crystal & functional & result \\
\hline
ScPt$_{3}$(100)/NaCl(100) junction & r2SCAN+rVV10 & minimum distance across the interface d$_{min}$ 2.66 angstrom; interfacial dipole 1.86 eV \\
InSb(110)/GeSe(100) junction & r2SCAN+rVV10 with HSE06 band edges & valence band offset E$_{v}$(InSb) − E$_{v}$(GeSe) 0.174 eV; conduction band offset E$_{c}$(InSb) − E$_{c}$(GeSe) -1.07 eV \\